According to ωB97M-V//ωB97X-D3(BJ), the gas-phase dissociation IrCp(CO)(NCMe)⁻ → Ir(CO)(NCMe) + Cp⁻ (NCMe: acetonitrile) (remark: not checked against measurements; the ion may have a lower form) has a D(0 K) of 1.91 eV.

At the ωB97M-V//ωB97X-D3(BJ) level, the gas-phase dissociation Y(NH2)(OEt)2⁺ → Y(NH2)(OEt)⁺ + OEt (remark: not checked against measurements; a structure keeps a stray imaginary mode) shows a D(0 K) of 2.20 eV.

According to ωB97M-V//ωB97X-D3(BJ), the gas-phase dissociation BMe2(hfac)⁺ → BMe(hfac)⁺ + CH3 (hfac: hexafluoroacetylacetonato) (remark: not checked against measurements) has a D(0 K) of 0.19 eV.

According to ωB97M-V//ωB97X-D3(BJ), the gas-phase dissociation Sc(allyl)3⁺ → Sc(allyl)2 + allyl⁺ (remark: not checked against measurements) has a D(0 K) of 3.85 eV.

According to ωB97M-V//ωB97X-D3(BJ), the gas-phase dissociation Fe(CO)3(NCMe)⁻ (rearranged) → Fe(CO)2(NCMe)⁻ + CO (NCMe: acetonitrile) (remark: not checked against measurements; the ion may have a lower form; spin-contaminated) has a D(0 K) of 1.19 eV.

According to ωB97M-V//ωB97X-D3(BJ), the gas-phase dissociation BBr3(NHMe2)⁺ → BBr3 + HNMe2⁺ (remark: not checked against measurements) has a D(0 K) of 0.73 eV.

At the ωB97M-V//ωB97X-D3(BJ) level, the gas-phase dissociation La(NEtMe)2(OH)⁺ → La(NEtMe)2⁺ (rearranged) + OH (remark: not checked against measurements) shows a D(0 K) of 3.30 eV.

At the ωB97M-V//ωB97X-D3(BJ) level, the gas-phase dissociation MgCp(tBu)⁺ → Mg(tBu) + Cp⁺ (remark: not checked against measurements) shows a D(0 K) of 4.90 eV.

According to ωB97M-V//ωB97X-D3(BJ), the gas-phase dissociation P(NEt2)2(OH)⁺ → P(NEt2)(OH)⁺ + NEt2 (remark: not checked against measurements) has a D(0 K) of 1.71 eV.

According to ωB97M-V//ωB97X-D3(BJ), the gas-phase dissociation Sb(tBu)Cl2⁻ → SbCl2⁻ + tBu (remark: not checked against measurements; a ground state's spin is unsure) has a D(0 K) of 1.81 eV.

At the ωB97M-V//ωB97X-D3(BJ) level, the gas-phase dissociation Pt(MeCp)HMe2⁻ (rearranged) → PtHMe2 + MeCp⁻ (remark: not checked against measurements) shows a D(0 K) of 1.87 eV.

At the ωB97M-V//ωB97X-D3(BJ) level, the gas-phase dissociation Hf(NiPr2)(OMe)3⁻ → Hf(NiPr2)(OMe)2 + OCH3⁻ (remark: not checked against measurements; the ion is at best metastable) shows a D(0 K) of 2.96 eV.

At the ωB97M-V//ωB97X-D3(BJ) level, the gas-phase dissociation Ta(NMe2)4⁺ → Ta(NMe2)3 + NMe2⁺ (rearranged) (remark: not checked against measurements) shows a D(0 K) of 4.96 eV.

At the ωB97M-V//ωB97X-D3(BJ) level, the gas-phase dissociation SbMe2(tBu)⁺ → SbMe(tBu)⁺ + CH3 (remark: not checked against measurements) shows a D(0 K) of 2.15 eV.

At the ωB97M-V//ωB97X-D3(BJ) level, the gas-phase dissociation Pd(NH2)(acac)⁺ → Pd(NH2)⁺ + acac (acac: acetylacetonato) (remark: not checked against measurements) shows a D(0 K) of 2.97 eV.

According to ωB97M-V//ωB97X-D3(BJ), the gas-phase dissociation MnCp(CO)(OH2)⁺ → MnCp(CO) + H2O⁺ (remark: not checked against measurements) has a D(0 K) of 7.35 eV.

According to ωB97M-V//ωB97X-D3(BJ), the gas-phase dissociation SbH2(OSiMe3)⁻ → SbH2⁻ + OSiMe3 (remark: not checked against measurements) has a D(0 K) of 2.37 eV.

According to ωB97M-V//ωB97X-D3(BJ), the gas-phase dissociation SeH(NiPr2)⁻ (in loosely held pieces) → Se(NiPr2) + H⁻ (remark: not checked against measurements) has a D(0 K) of 2.46 eV.

At the ωB97M-V//ωB97X-D3(BJ) level, the gas-phase dissociation Y(NH2)(NMe2)2⁻ → Y(NMe2)2⁻ + NH2 (remark: not checked against measurements) shows a D(0 K) of 3.70 eV.

At the ωB97M-V//ωB97X-D3(BJ) level, the gas-phase dissociation Hf(NMe2)3(NSi2H6)⁺ (rearranged) → Hf(NMe2)2(NSi2H6) + NMe2⁺ (rearranged) (remark: not checked against measurements) shows a D(0 K) of 2.78 eV.

At the ωB97M-V//ωB97X-D3(BJ) level, the gas-phase dissociation SiMe(NMe2)3⁺ → SiMe(NMe2)2 + NMe2⁺ (rearranged) (remark: not checked against measurements) shows a D(0 K) of 2.74 eV.

At the ωB97M-V//ωB97X-D3(BJ) level, loss of Cl⁻ from gaseous VCl3(NiPr2)⁻ to give VCl2(NiPr2) (remark: not checked against measurements) shows a D(0 K) of 2.58 eV.

At the ωB97M-V//ωB97X-D3(BJ) level, the gas-phase dissociation LaCp2(SH)⁻ → LaCp(SH)⁻ + Cp (remark: not checked against measurements) shows a D(0 K) of 4.28 eV.

According to ωB97M-V//ωB97X-D3(BJ), the gas-phase dissociation GaCl2(hfac)⁺ → GaCl(hfac) + Cl⁺ (hfac: hexafluoroacetylacetonato) (remark: not checked against measurements) has a D(0 K) of 7.26 eV.

At the ωB97M-V//ωB97X-D3(BJ) level, the gas-phase dissociation HfH(NMe2)3⁺ → HfH(NMe2)2 + NMe2⁺ (rearranged) (remark: not checked against measurements) shows a D(0 K) of 2.67 eV.

According to ωB97M-V//ωB97X-D3(BJ), the gas-phase dissociation MgPhCl⁻ → MgCl + Ph⁻ (remark: not checked against measurements) has a D(0 K) of 2.73 eV.

According to ωB97M-V//ωB97X-D3(BJ), the gas-phase dissociation ZnMe(NiPr2)⁺ → ZnMe + NiPr2⁺ (rearranged) (remark: not checked against measurements) has a D(0 K) of 0.65 eV.

According to ωB97M-V//ωB97X-D3(BJ), the gas-phase dissociation Hf(NMe2)4⁺ → Hf(NMe2)3 + NMe2⁺ (rearranged) (remark: not checked against measurements) has a D(0 K) of 2.96 eV.

At the ωB97M-V//ωB97X-D3(BJ) level, the gas-phase dissociation InMe2(NMe2)⁺ → InMe2 + NMe2⁺ (rearranged) (remark: not checked against measurements) shows a D(0 K) of 1.50 eV.

According to ωB97M-V//ωB97X-D3(BJ), the gas-phase dissociation MnEt(CO)4⁻ (rearranged) → MnEt(CO)3⁻ + CO (remark: not checked against measurements; the double hybrid and the other functionals disagree; far from the other functionals) has a D(0 K) of 1.28 eV.

At the ωB97M-V//ωB97X-D3(BJ) level, the gas-phase dissociation AlCl(NMe2)⁺ → AlCl + NMe2⁺ (rearranged) (remark: not checked against measurements) shows a D(0 K) of 0.46 eV.

According to ωB97M-V//ωB97X-D3(BJ), the gas-phase dissociation NbPhCl4⁻ → NbCl4 + Ph⁻ (remark: not checked against measurements) has a D(0 K) of 3.93 eV.